Simulation summary

| Formula | Symmetry | Method | Average F-site bond length (first coordination sphere) [Å] |
|---|---|---|---|
| tin fluoride (SnF3) | C2/m, no. 12 | r2SCAN+D3(BJ) | 2.069 |
| tin fluoride (SnF2) | C2/m, no. 12 | r2SCAN+rVV10 | 2.396 |